Calculated properties

Formula & Symmetry & System & Method & Result \\
\hline
tetragonal Sr₂HfSnO₆ & P4/m & - & PBEsol & volume per atom 13 Å³ per atom \\
InGaN2 & Cm & +1.6% uniaxial strain along [100] & PET-OMat-S (machine-learned potential) & volume per atom 14 Å³ per atom \\
tetragonal ordered PbS₀.₂Te₀.₈ & I4/mmm & - & PBE & E_f -0.4 eV per atom \\
monoclinic Y₂GeSiO₇ & C2/m & C2/m-ordered, unlike-pair fraction 0% & PBEsol & crystal density 4.379 g/cc; average nearest-neighbor distance ⟨dNN⟩ 1.789 angstrom; cell parameter a 10.68 angstrom; cell length b 9.035 angstrom; unit-cell parameter c 6.917 angstrom; conventional unit-cell parameter β 117.5 degrees \\